{"formula": "OV (q = 0) with three side-site C atoms in zinc-blende SiC under applied strain components of −1.2%, −1.2% and −1.2%", "xc": "r2SCAN with broken-symmetry determinants", "zero-spin state above the triplet [eV]": 0.18}